First-principles data

Task: estimate the PBE+D3(BJ) result for Cu2BiSbTe4 (P21/m).
Answer: heat of formation -0.04 eV/atom

Task: estimate the PET-MAD-S 1.6 (machine-learned potential) result for CuS (copper monosulfide) (P4<sub>2</sub>/mmc, no. 131).
Answer: softest optical mode frequency at q = 0 (negative if unstable) 133.8 1/cm

Q: What does DFT-PBEsol give for NbSi<sub>3</sub>C<sub>2</sub>Ge<sub>2</sub> (P3m1, no. 156) (at 2 GPa)?
A: The lattice parameter a is 3.028 Å, the c-axis length is 28.49 Å, the crystallographic density D<sub>x</sub> is 5.087 g/cc, the average distance from each atom to its closest neighbor is 2.126 Å, the shortest Si–neighbor distance in the first coordination shell is 1.830 Å and the volume change is -1.448 %.

Q: What does DFT-PBEsol give for Cd2ZnTe3 (Cmc21) (-1% biaxial strain in the (010) plane)?
A: The directional harmonic mean hole mass ⟨1/m<sub>h</sub>*⟩⁻¹ is 0.182 m₀, the ΔE vs. the undeformed cell is 1.602 meV per atom and the ⟨σ<sub>∥</sub>⟩ (tension positive) is -0.709 GPa.

Task: estimate the DFT-PBE result for NaNbS2 (P63/mmc) (-2.4% biaxial strain in the (10-10) plane).
Answer: ΔE vs. the undeformed cell 11.87 meV per atom and ⟨σ<sub>∥</sub>⟩ (tension positive) -4.308 GPa

Q: What does DFT-PBEsol give for GeSn<sub>2</sub>N<sub>4</sub> (P2<sub>1</sub>/m, no. 11) (+2% biaxial strain in the (001) plane)?
A: The calculated VBM–CBM gap is 0.16 eV.

Task: estimate the DFT-r2SCAN result for SbNbBi<sub>2</sub>Cl<sub>2</sub> (P3m1, no. 156).
Answer: calculated VBM–CBM gap 0.00 eV

Task: estimate the DFT-PBEsol result for Mo<sub>2</sub>GaC MAX phase.
Answer: volume per atom 13.0 A^3/atom